{"compound": "Zn4SeTe2S", "space_group": "Cm", "system": "+1.6% uniaxial strain along [001], other dimensions held", "method": "GGA-PBEsol", "calculated minimum direct band gap [eV]": 0.787}
{"compound": "CdZn₆Se₇", "space_group": "R3m", "system": "+0.75% biaxial strain in the (0001) plane", "method": "DD-RSH-CAM", "calculated minimum direct band gap [eV]": 2.208}
{"compound": "brownmillerite Sr₂In₂O₅", "system": "+1.6% biaxial strain in the (100) plane", "method": "HSE06 hybrid DFT", "calculated minimum direct band gap [eV]": 2.317}
{"compound": "AuAgCl₆", "space_group": "P312", "method": "r2SCAN meta-GGA", "calculated minimum direct band gap [eV]": 0.333}
{"compound": "SbSO", "space_group": "I4/mmm", "system": "on the lattice of SbSeO", "method": "HSE06 hybrid DFT", "calculated minimum direct band gap [eV]": 1.119}
{"compound": "Pb₂Y₂ZnW₂O₁₂", "space_group": "R3̄", "system": "+1% biaxial strain in the (0001) plane", "method": "PBE0", "calculated minimum direct band gap [eV]": 4.457}
{"compound": "Ta₄Ru₂NiPdSn₄", "space_group": "I4̄", "method": "r2SCAN+rVV10", "calculated minimum direct band gap [eV]": 0.928}
{"compound": "C2H10N2O5", "space_group": "P21212", "system": "at 8 GPa", "method": "DD-RSH-CAM", "calculated minimum direct band gap [eV]": 7.631}
{"compound": "ZrP2O6H2", "space_group": "P-3m1", "method": "DD-RSH-CAM", "calculated minimum direct band gap [eV]": 8.271}
{"compound": "Ga₅N₃As₂", "space_group": "C2", "method": "HSE06 hybrid DFT", "calculated minimum direct band gap [eV]": 1.499, "50th-percentile optical transition energy [eV]": 5.971}
{"compound": "tetrafluoroethylene", "space_group": "P2₁/c", "system": "at 4 GPa", "method": "DD-PBE0", "calculated minimum direct band gap [eV]": 9.702}
{"compound": "Mg4HgO5", "space_group": "C2/m", "method": "GGA-PBEsol", "calculated minimum direct band gap [eV]": 1.986}
{"compound": "C₂H₆O₆", "space_group": "P2₁/c", "system": "at 1.5 GPa", "method": "HSE06+D3", "calculated minimum direct band gap [eV]": 5.544}
{"compound": "PbGe₃Te₄", "space_group": "R3m", "system": "at 1 GPa", "method": "HSE06 hybrid DFT", "calculated minimum direct band gap [eV]": 0.921, "50th-percentile optical transition energy [eV]": 2.513}
{"compound": "Pb₃CdSSe₃", "space_group": "Imm2", "system": "-1% uniaxial strain along [100]", "method": "rVV10", "calculated minimum direct band gap [eV]": 1.052}
{"compound": "Mg₃ZnCd₂S₄Se₂", "space_group": "P1", "method": "PBEsol+U", "calculated minimum direct band gap [eV]": 2.118}